First-principles data

Cu2O(100) with 5.6 bridging OH per nm² (a model of copper's native oxide), carrying the product of RuCp2 → C10H9Ru* + H* (by C-H scission, and then H2O leaves to the gas, taking the surface's OH with it), H2 adsorbed, 1.43 nm² cell by r²SCAN+rVV10 (remark: the precursor's own reaction is doubtful) → d_min(H_molecule–Cu_surface) 2.93 angstrom, adsorbate net charge from Bader analysis 0.00 e
Cu (111), bare, methoxo(methyl)bis(methylcyclopentadienyl)hafnium adsorbed on a full inhibitor layer of 3-hexyne (bound by hexyne → C6H9* + ½ H2; 2.7 per nm²), less one molecule per cell,, A = 1.48 nm² per cell by r²SCAN+rVV10 → d_min(H_molecule–Cu_surface) 2.40 angstrom, Hf height of the precursor above the pristine layer's top heavy atom 1.5 angstrom, adsorbate net charge from Bader analysis 0.01 e